First-principles data

Compound	Case	Functional	Remark	Minimum O-In distance between adsorbate O and surface In [Å]	Shortest O-H···F hydrogen bond length, from adsorbate H to acceptor F [Å]	Largest change in O-H bond length on adsorption [Å]	Largest change in C-O bond length on adsorption [Å]
acetylacetone (enol) adsorbed on fluorinated bixbyite In2O3(111), with 3.4 bridging F per nm²	coverage 0.56 per nm², intact	r2SCAN+rVV10	at best metastable, as a reacted form is lower in r2SCAN+rVV10; a bond of the surface opens	2.31	1.34	0.021	0.020